DFT results

compound  case  method  remark  result
subsurface interstitial N under the Cu(100) surface  1.7 N atoms/nm², most stable site up to 2.15 Å deep  rev-vdW-DF2  this method missed its lab check on pure metals  nitrogen absorption energy (gas reference: NH3 minus 3/2 H2, negative for exothermic uptake) 3.05 eV; energy relative to the adsorbed state N* 1.72 eV
interstitial oxygen just below the aluminum (111) surface  2.0 O atoms/nm², most stable site up to 2.15 Å deep  RPBE on rescaled rev-vdW-DF2 geometries  the same calculation in rev-vdW-DF2 missed its lab check on pure metals  absorption energy (O referenced to gas-phase H2O − H2, negative = exothermic) -0.72 eV; energy relative to the adsorbed state O* 0.86 eV
subsurface interstitial F under the stepped Mo(321) surface  1.8 F atoms/nm², most stable site up to 2.15 Å deep  RPBE on rescaled rev-vdW-DF2 geometries  the same calculation in rev-vdW-DF2 missed its lab check on pure metals; a host atom moved far off its site  formation energy of absorbed fluorine from HF(g) with ½ H2(g) as byproduct (negative means exothermic) 3.93 eV; energy relative to the adsorbed state F* 5.64 eV
subsurface interstitial Si under the Al/Sc-terminated Al3Sc(111) surface  1.1 Si atoms/nm², most stable site 2.15 to 4.3 Å deep  r²SCAN+rVV10 on rescaled rev-vdW-DF2 geometries  the same calculation in rev-vdW-DF2 missed its lab check on pure metals; a host atom moved far off its site; metastable, as a structure with a displaced host atom lies over 1 eV lower  absorption energy (Si taken from solid Si, negative if exothermic) 2.06 eV; energy relative to the adsorbed state Si* 2.47 eV
O at a subsurface interstitial site of Al-terminated RuAl(100)  1.4 O atoms/nm², most stable site up to 2.15 Å deep  r²SCAN+rVV10 on rescaled rev-vdW-DF2 geometries  the same calculation in rev-vdW-DF2 missed its lab check on pure metals  absorption energy (O referenced to gas-phase H2O − H2, negative = exothermic) 2.63 eV; energy relative to the adsorbed state O* 3.78 eV
subsurface interstitial C under the stepped Ir(211) surface  1.4 C atoms/nm², most stable site up to 2.15 Å deep  rev-vdW-DF2  this method missed its lab check on pure metals  E_abs (C reference: CH4(g) − 2 H2(g), exothermic if < 0) 2.40 eV; energy relative to the adsorbed state C* 1.19 eV
Si-terminated C54-TiSi2(111) with subsurface interstitial Cl  axes a < b < c, 1.5 Cl atoms/nm², most stable site 2.15 to 4.3 Å deep  BEEF-vdW on rescaled rev-vdW-DF2 geometries  the same calculation in rev-vdW-DF2 missed its lab check on pure metals; the clean surface is partly reconstructed; metastable, as a structure with a displaced host atom lies over 1 eV lower  formation energy of absorbed chlorine from HCl(g) with ½ H2(g) as byproduct (negative means exothermic) 4.35 eV; energy relative to the adsorbed state Cl* 5.24 eV
subsurface interstitial O under the Al-terminated γ-TiAl(110) surface  indices of the four-atom cell, 1.5 O atoms/nm², most stable site 2.15 to 5 Å deep  RPBE on rescaled rev-vdW-DF2 geometries  the same calculation in rev-vdW-DF2 missed its lab check on pure metals  absorption energy (O referenced to gas-phase H2O − H2, negative = exothermic) -0.56 eV; energy relative to the adsorbed state O* 0.92 eV
N at a subsurface interstitial site of Si-terminated IrSi(011)  axes b < a < c, 1.3 N atoms/nm², most stable site 2.15 to 4.3 Å deep  BEEF-vdW on rescaled rev-vdW-DF2 geometries  the same calculation in rev-vdW-DF2 missed its lab check on pure metals; a whole plane shifted sideways, so it may depend on the slab's size  nitrogen absorption energy (gas reference: NH3 minus 3/2 H2, negative for exothermic uptake) 2.76 eV; energy relative to the adsorbed state N* 1.12 eV
interstitial hydrogen just below the palladium (100) surface  1.6 H atoms/nm², most stable site 2.15 to 4.3 Å deep  rev-vdW-DF2  this method missed its lab check on pure metals  incorporation energy of H with μ_H = ½ E(H2) (gas-phase molecule, negative if exothermic) -0.03 eV; energy relative to the adsorbed state H* 0.44 eV
interstitially dissolved O in the subsurface region of CoAl(110) terminated by Al and Co  1.5 O atoms/nm², most stable site up to 2.15 Å deep  r²SCAN+rVV10 on rescaled rev-vdW-DF2 geometries  the same calculation in rev-vdW-DF2 missed its lab check on pure metals; the slab may have a lower magnetic state  absorption energy (O referenced to gas-phase H2O − H2, negative = exothermic) 1.40 eV; energy relative to the adsorbed state O* 2.30 eV
subsurface interstitial O under the Al/Ir-terminated IrAl(110) surface  2.0 O atoms/nm², most stable site up to 2.15 Å deep  rev-vdW-DF2  this method missed its lab check on pure metals  absorption energy (O referenced to gas-phase H2O − H2, negative = exothermic) 2.99 eV; energy relative to the adsorbed state O* 3.39 eV
subsurface interstitial O under the Si-terminated CoSi2(111) surface  2.0 O atoms/nm², most stable site up to 2.58 Å deep  RPBE on rescaled rev-vdW-DF2 geometries  the same calculation in rev-vdW-DF2 missed its lab check on pure metals; the thin clean slab is slightly more stable with its upper planes slid  absorption energy (O referenced to gas-phase H2O − H2, negative = exothermic) 1.72 eV; energy relative to the adsorbed state O* 1.56 eV
subsurface interstitial S under the Al-terminated θ-CuAl2(001) surface  1.4 S atoms/nm², most stable site 2.15 to 5 Å deep  BEEF-vdW on rescaled rev-vdW-DF2 geometries  the same calculation in rev-vdW-DF2 missed its lab check on pure metals  absorption energy (S referenced to gas-phase H2S − H2, negative = exothermic) 0.95 eV; energy relative to the adsorbed state S* 3.14 eV
interstitial O in the subsurface of Si-terminated tetragonal MoSi2(112)  1.2 O atoms/nm², most stable site up to 2.15 Å deep  r²SCAN+rVV10 on rescaled rev-vdW-DF2 geometries  the same calculation in rev-vdW-DF2 missed its lab check on pure metals  absorption energy (O referenced to gas-phase H2O − H2, negative = exothermic) 1.90 eV; energy relative to the adsorbed state O* 2.90 eV
subsurface interstitial O under the Al-terminated Al3Ta(110) surface  1.4 O atoms/nm², most stable site up to 2.15 Å deep  rev-vdW-DF2  this method missed its lab check on pure metals  absorption energy (O referenced to gas-phase H2O − H2, negative = exothermic) 0.28 eV; energy relative to the adsorbed state O* 1.91 eV